With SevenNet-0 (machine-learned potential), we obtain for AgAuSn intermetallic (space group I4mm, #107) an enthalpy of formation of -0.1 eV atom⁻¹.
Calculations on Mg3Zn3SeTe5 (space group P3m1, #156) with DFT-LDA (remark: doubtful: it includes the strain energy of another functional's geometry) yield an enthalpy of formation of -0.6 eV atom⁻¹.
Calculations on LaPt4Zn intermetallic (space group P-6m2, #187) with SG4 yield an enthalpy of formation of -0.7 eV atom⁻¹.
Calculations on calcium lead zirconium oxide (CaPbZr2O6) (space group Imm2, #44) with DFT-LDA yield an enthalpy of formation of -3.3 eV atom⁻¹.
Calculations on In2Al5N4As3 (space group Cm, #8) with OFR2 yield an enthalpy of formation of -0.6 eV atom⁻¹.
Calculations on beta-Li3N (space group P63/mmc) with PET-OMat-S+D3(BJ) (machine-learned potential) yield an enthalpy of formation of -0.6 eV atom⁻¹. Experiment gives Li3N (P6/mmm) a formation enthalpy of -164.6 kJ/mol, or -0.4265 eV/atom (298 K).
Calculations on CsLiCdO2 (space group P3m1) with GGA-PBEsol yield an enthalpy of formation of -1.3 eV atom⁻¹.
Calculations on Sn2OH2 (space group C2/m, #12) with r2SCAN+rVV10 yield an enthalpy of formation of -0.3 eV atom⁻¹.
Calculations on TaMnFeSn (space group F-43m) with RPA@r2SCAN yield an enthalpy of formation of -0.1 eV atom⁻¹.
With GGA-PBEsol, we obtain for tin carbide (Sn9C) (space group R3m, #160) an enthalpy of formation of 0.4 eV atom⁻¹.
Calculations on Sn2SiGeSe6 (space group R3) with MACE-MPA-0 (machine-learned potential) yield an enthalpy of formation of -0.2 eV atom⁻¹.
Calculations on Cs2SrMg2S4 (space group C2/m) with r2SCAN+D3(BJ)-ATM yield an enthalpy of formation of -1.8 eV atom⁻¹.
Calculations on Ga2Si2O7 (space group C2/m, #12) with rev-vdW-DF2 yield an enthalpy of formation of -2.5 eV atom⁻¹.
Calculations on iridium platinum germanide (IrPtGe) (space group F-43m, #216) with PET-OMat-S (machine-learned potential) yield an enthalpy of formation of -0.3 eV atom⁻¹.
Calculations on Na2ZnSiTe4 (space group I-4, #82) with r2SCAN meta-GGA yield an enthalpy of formation of -0.6 eV atom⁻¹.
With HSE06 hybrid DFT, we obtain for BaCdSe2O6 (space group R-3) an enthalpy of formation of -1.4 eV atom⁻¹.
With r2SCAN meta-GGA, we obtain for molybdenum tungsten carbide (Mo2W3C5) (space group Amm2, #38) an enthalpy of formation of -0.2 eV atom⁻¹.
With HSE06 hybrid DFT, we obtain for Sr2CdIn3 intermetallic (space group Cm, #8) an enthalpy of formation of -0.5 eV atom⁻¹.
Calculations on Ni3Ga2Al intermetallic (space group P-3m1, #164) with r2SCAN meta-GGA yield an enthalpy of formation of -0.5 eV atom⁻¹.
Calculations on silver thallium titanium sulfide (Ag3TlTiS4) (space group P-43m, #215) with vdW-DF-cx yield an enthalpy of formation of -0.6 eV atom⁻¹.
With HSE06 hybrid DFT, we obtain for TaAu intermetallic (space group P4/nmm, #129) an enthalpy of formation of -0.1 eV atom⁻¹.
With r2SCAN meta-GGA, we obtain for gallium phosphide (GaP) (space group P4_2/mnm, #136) an enthalpy of formation of -0.4 eV atom⁻¹. When GaP (zincblende, F-43m) is measured, the formation enthalpy is -0.5312 eV/atom (300 K).
Calculations on strontium calcium oxide (SrCaO4) (space group P2/c, #13) with SCAN+rVV10 yield an enthalpy of formation of -2.2 eV atom⁻¹.
Calculations on GeTiO4 (space group Cmmm, #65) with r2SCAN meta-GGA yield an enthalpy of formation of -2.6 eV atom⁻¹.
Calculations on calcium aluminum germanide (CaAl3Ge) (space group Cm, #8) with HSE06 hybrid DFT (remark: doubtful: it includes the strain energy of another functional's geometry) yield an enthalpy of formation of -0.2 eV atom⁻¹.
Calculations on CdGe4Te5 (space group I4/mmm, #139) with r2SCAN meta-GGA yield an enthalpy of formation of -0.1 eV atom⁻¹.
With GGA-PBEsol, we obtain for Ba4SiGe (space group R-3m, #166) an enthalpy of formation of -0.4 eV atom⁻¹.
Calculations on cesium sodium antimonide (CsNa2Sb) (space group Fm-3m, #225) with AM05 yield an enthalpy of formation of -0.3 eV atom⁻¹.
Calculations on barium calcium tin telluride (BaCaSn2Te4) (space group P2/m, #10) with mBEEF yield an enthalpy of formation of -1.0 eV atom⁻¹.
With GGA-PBEsol, we obtain for platinum selenide (PtSe) (space group P4_2/mmc, #131) an enthalpy of formation of -0.3 eV atom⁻¹.
With DFT-LDA, we obtain for GaAlBiSb (space group Cc) (remark: doubtful: it includes the strain energy of another functional's geometry) an enthalpy of formation of 0.0 eV atom⁻¹.
With MACE-MPA-0+D3(BJ) (machine-learned potential), we obtain for BeZnCd2SeTe3 (space group Amm2, #38) an enthalpy of formation of -0.4 eV atom⁻¹.